* MgO [Fm-3m], Na on Mg's site next to a vacancy of Mg, charge +1, spin 2, about C2v symmetry: HSE06 hybrid DFT combined contribution of all magnesium atoms to the net spin magnetisation -0.06 electrons, combined contribution of all sodium atoms to the net spin magnetisation 0.00 electrons, combined contribution of all oxygen atoms to the net spin magnetisation 4.06 electrons